We ran DFT (r2SCAN) on GaAl4AsSb4 (space group Cm) and found that its unit-cell parameter a is 14.23 Å, its lattice constant b is 4.297 Å, its c is 10.51 Å, its ρ is 4.390 g cm⁻³, its average distance from each atom to its closest neighbor is 2.588 Å and its ∠(a, c) of the conventional cell is 119.5 °.

When CsCuSe (space group Cmcm) is calculated with DFT (r2SCAN), the V/N is 37 Å3/atom.